Simulation summary

Task: estimate the SevenNet-l3i5 (machine-learned potential) result for La$_4$ScSbSe$_2$ in P2/m (remark: doubtful: it relaxed to a cell whose proportions differ from the given one's by over 8%).
Answer: G$_H$ 16.60 GPa, VRH-averaged elastic modulus E 43.86 GPa, Poisson's ratio (Voigt–Reuss–Hill average) 0.321, polycrystalline longitudinal sound velocity 3.338 km s⁻¹, polycrystalline transverse sound velocity 1.713 km s⁻¹ and Debye temperature (elastic) 179.3 K

Q: What does r²SCAN give for Pt$_2$SnGeSe$_2$ in P2$_1$ (-3% isotropic strain within the (001) plane)?
A: The total energy per atom referenced to zero strain is 32.52 meV atom⁻¹ and the avg. in-plane stress (+ = tension) is -9.039 GPa.

Q: What does SevenNet-l3i5 (machine-learned potential) give for PbMgYTaO$_6$ in F-43m?
A: The heat of formation is -2.5 eV atom⁻¹.

Task: estimate the r²SCAN result for Ba$_2$In$_2$O$_5$ in Ima2.
Answer: onset energy of strong light absorption (abs. coeff. 10/μm) 3.467 eV, 589 nm reflectivity 14.32 %, refractive index at 589 nm 2.217, Im(ñ) at 589 nm 0.029, refractive index at 193 nm 2.315 and Im(ñ) at 193 nm 0.647

Q: What does HSE06 give for MgCo$_4$In$_3$ in P4/mmm?
A: The bulk modulus B$_0$ is 144 GPa.

Task: estimate the PBEsol result for CsAuTeSe$_2$ in C2/c (remark: doubtful).
Answer: average electronic part of the relative permittivity 9.867 and polarization-averaged long-wavelength refractive index 3.141

Task: estimate the BLYP result for ZnO in P3m1 (+3.6% biaxial strain parallel to (0001), zero out-of-plane strain).
Answer: effective mass of electrons 0.13 m_e
As measured, unstrained ZnO (hexagonal, P63mc) has an electron mass of 0.27 m_e (300 K).

Q: What does r²SCAN give for Pd$_5$Ag$_2$Te in I4mm ([001] axis strained uniaxially by -1.2%)?
A: The mean atomic volume is 17 Å³ per atom.

Q: What does HSE06 give for Ag$_2$CuInS$_4$ in I-42m (+1.6% isotropic strain within the (001) plane) (remark: doubtful: the average over energy may be far from the value at the Fermi level itself, and can even change the other way)?
A: The density of states within about 0.2 eV of the Fermi energy is 0.601 states/eV per atom.

Q: What does r²SCAN give for WCr2PtN in P4/mmm?
A: The bulk modulus B$_0$ is 238 GPa.

Task: estimate the r2SCAN+rVV10 result for V$_4$Cu in Fmmm (P = 12 GPa).
Answer: density of states within about 0.2 eV of the Fermi energy 0.991 states/eV per atom

Q: What does PBEsol give for Fe3Co4Si in Cmmm?
A: The mean atomic volume is 11 Å³ per atom.

Task: estimate the r2SCAN+rVV10 result for Si$_3$O$_4$ in P2$_1$/c.
Answer: mean atomic volume 10 Å³ per atom

Task: estimate the MACE-MPA-0 (machine-learned potential) result for TiSi in Cmmm ([001] axis strained uniaxially by +0.5%).
Answer: total energy per atom referenced to zero strain 0.132 meV atom⁻¹ and axial stress under uniaxial loading (tensile positive) 0.580 GPa

Task: estimate the HSE06 result for Hf$_2$CSe in P6$_3$/mmc (+2.4% isotropic strain within the (0001) plane).
Answer: calculated band gap 0.0 eV

Q: What does PET-OMat-S (machine-learned potential) give for Ta$_2$NbVO$_{10}$ in Cm?
A: The mean atomic volume is 14 Å³ per atom.